La2Sc3Ga4 [P21/c]
functional: r2SCAN
mean net atomic charge of La from Bader analysis: 1.30 e
mean net atomic charge of Sc from Bader analysis: 1.45 e
mean net atomic charge of Ga from Bader analysis: -1.74 e

KBiPo2 [R-3m]
functional: r²SCAN+rVV10
mean net atomic charge of K from Bader analysis: 0.77 e
mean net atomic charge of Bi from Bader analysis: 0.71 e
mean net atomic charge of Po from Bader analysis: -0.74 e

GaZn14Ag [Amm2, #38]
functional: r2SCAN
mean net atomic charge of Ag from Bader analysis: -0.34 e
mean net atomic charge of Zn from Bader analysis: 0.02 e
mean net atomic charge of Ga from Bader analysis: 0.04 e

CaSnO3 [R-3]
functional: r2SCAN
mean net atomic charge of Ca from Bader analysis: 1.60 e
mean net atomic charge of Sn from Bader analysis: 2.52 e
mean net atomic charge of O from Bader analysis: -1.37 e

FeCl2·2H2O [C2/m, #12]
functional: r²SCAN+U+rVV10
mean net atomic charge of Fe from Bader analysis: 1.46 e
mean net atomic charge of O from Bader analysis: -1.26 e
mean net atomic charge of H from Bader analysis: 0.63 e
mean net atomic charge of Cl from Bader analysis: -0.72 e

Nb4TaB6 [Cmmm, #65]
functional: r2SCAN
mean net atomic charge of Ta from Bader analysis: 1.56 e
mean net atomic charge of Nb from Bader analysis: 1.08 e
mean net atomic charge of B from Bader analysis: -0.98 e

Ag2KPS4 [I-42m, #121]
functional: r2SCAN
mean net atomic charge of K from Bader analysis: 0.84 e
mean net atomic charge of Ag from Bader analysis: 0.45 e
mean net atomic charge of P from Bader analysis: 1.53 e
mean net atomic charge of S from Bader analysis: -0.81 e

Tl4Mn3InF12 [Im-3m]
functional: r²SCAN+U
mean net atomic charge of Tl from Bader analysis: 0.85 e
mean net atomic charge of Mn from Bader analysis: 1.65 e
mean net atomic charge of In from Bader analysis: 1.70 e
mean net atomic charge of F from Bader analysis: -0.84 e

Sn3O4 (tritin tetroxide) [P42/mbc, #135]
functional: r2SCAN
mean net atomic charge of Sn from Bader analysis: 1.77 e
mean net atomic charge of O from Bader analysis: -1.33 e

Ba4RbF10 [I4/mmm, #139]
functional: r2SCAN
mean net atomic charge of Rb from Bader analysis: 0.91 e
mean net atomic charge of Ba from Bader analysis: 1.72 e
mean net atomic charge of F from Bader analysis: -0.78 e

SnGa7In12 [R-3, #148]
functional: r2SCAN
mean net atomic charge of In from Bader analysis: 0.10 e
mean net atomic charge of Ga from Bader analysis: -0.18 e
mean net atomic charge of Sn from Bader analysis: 0.05 e

Zn3Cu2Pd [P4/mmm, #123]
functional: r2SCAN
mean net atomic charge of Pd from Bader analysis: -0.50 e
mean net atomic charge of Cu from Bader analysis: -0.16 e
mean net atomic charge of Zn from Bader analysis: 0.28 e

C10H18O4Pb [P-1]
functional: r²SCAN+rVV10
mean net atomic charge of Pb from Bader analysis: 1.51 e
mean net atomic charge of H from Bader analysis: 0.01 e
mean net atomic charge of C from Bader analysis: 0.34 e
mean net atomic charge of O from Bader analysis: -1.27 e

BiSr3S4 [I4/mmm, #139]
functional: r²SCAN+rVV10
mean net atomic charge of Sr from Bader analysis: 1.53 e
mean net atomic charge of Bi from Bader analysis: 0.82 e
mean net atomic charge of S from Bader analysis: -1.35 e

TlAlCl4 (thallium tetrachloroaluminate) [Pnma, #62]
functional: r²SCAN+rVV10
mean net atomic charge of Tl from Bader analysis: 0.82 e
mean net atomic charge of Al from Bader analysis: 2.46 e
mean net atomic charge of Cl from Bader analysis: -0.82 e

Y2Pt3GaAl4 [P-4m2]
functional: r2SCAN
mean net atomic charge of Y from Bader analysis: 1.78 e
mean net atomic charge of Pt from Bader analysis: -3.22 e
mean net atomic charge of Ga from Bader analysis: -0.91 e
mean net atomic charge of Al from Bader analysis: 1.75 e

Cr6AlSn [R-3]
functional: r2SCAN
mean net atomic charge of Cr from Bader analysis: 0.14 e
mean net atomic charge of Al from Bader analysis: 0.09 e
mean net atomic charge of Sn from Bader analysis: -0.94 e

UAgLi2Se4 [P2/m, #10]
functional: r2SCAN
mean net atomic charge of Li from Bader analysis: 0.90 e
mean net atomic charge of Ag from Bader analysis: 0.42 e
mean net atomic charge of U from Bader analysis: 1.99 e
mean net atomic charge of Se from Bader analysis: -1.05 e

Au5As [Amm2, #38]
functional: r2SCAN
mean net atomic charge of Au from Bader analysis: -0.04 e
mean net atomic charge of As from Bader analysis: 0.19 e

Ni2Ca2Ge [C2/c, #15]
functional: r2SCAN
mean net atomic charge of Ca from Bader analysis: 1.30 e
mean net atomic charge of Ni from Bader analysis: -0.86 e
mean net atomic charge of Ge from Bader analysis: -0.88 e

CaAs4 [P41212, #92]
functional: r²SCAN+rVV10
mean net atomic charge of Ca from Bader analysis: 1.46 e
mean net atomic charge of As from Bader analysis: -0.36 e

AlScLa2O [P4/mmm, #123]
functional: r2SCAN
mean net atomic charge of La from Bader analysis: 1.06 e
mean net atomic charge of Sc from Bader analysis: 1.10 e
mean net atomic charge of Al from Bader analysis: -1.71 e
mean net atomic charge of O from Bader analysis: -1.51 e

ZrV4W [F-43m]
functional: r2SCAN
mean net atomic charge of Zr from Bader analysis: 1.29 e
mean net atomic charge of V from Bader analysis: -0.02 e
mean net atomic charge of W from Bader analysis: -1.22 e

CsYbInSe3 [Cmcm]
functional: r²SCAN+rVV10
mean net atomic charge of Cs from Bader analysis: 0.81 e
mean net atomic charge of Yb from Bader analysis: 1.55 e
mean net atomic charge of In from Bader analysis: 0.97 e
mean net atomic charge of Se from Bader analysis: -1.11 e

Zn6Cu6Sr [Immm, #71]
functional: r2SCAN
mean net atomic charge of Sr from Bader analysis: 1.33 e
mean net atomic charge of Cu from Bader analysis: -0.26 e
mean net atomic charge of Zn from Bader analysis: 0.04 e

B-type promethium(III) oxide
functional: r2SCAN
mean net atomic charge of Pm from Bader analysis: 2.15 e
mean net atomic charge of O from Bader analysis: -1.43 e

NbScCd2O6 [P21/c, #14]
functional: r2SCAN
mean net atomic charge of Cd from Bader analysis: 1.34 e
mean net atomic charge of Sc from Bader analysis: 2.13 e
mean net atomic charge of Nb from Bader analysis: 2.89 e
mean net atomic charge of O from Bader analysis: -1.28 e

Sb17S27 [P1, #1]
functional: r²SCAN+rVV10
mean net atomic charge of Sb from Bader analysis: 1.27 e
mean net atomic charge of S from Bader analysis: -0.80 e

CaY2Mg3 [P4/mmm]
functional: r2SCAN
mean net atomic charge of Ca from Bader analysis: 1.21 e
mean net atomic charge of Y from Bader analysis: 0.99 e
mean net atomic charge of Mg from Bader analysis: -1.06 e

C13H16N2O4 [P21, #4]
functional: r²SCAN+rVV10
mean net atomic charge of C from Bader analysis: 0.41 e
mean net atomic charge of H from Bader analysis: 0.13 e
mean net atomic charge of O from Bader analysis: -1.22 e
mean net atomic charge of N from Bader analysis: -1.27 e

Cd2GeBr6 [P-31m, #162]
functional: r²SCAN+rVV10
mean net atomic charge of Cd from Bader analysis: 1.08 e
mean net atomic charge of Ge from Bader analysis: 1.00 e
mean net atomic charge of Br from Bader analysis: -0.53 e

MoPa2CaO8 [Cmmm, #65]
functional: r2SCAN
mean net atomic charge of Ca from Bader analysis: 1.62 e
mean net atomic charge of Pa from Bader analysis: 2.96 e
mean net atomic charge of Mo from Bader analysis: 2.37 e
mean net atomic charge of O from Bader analysis: -1.24 e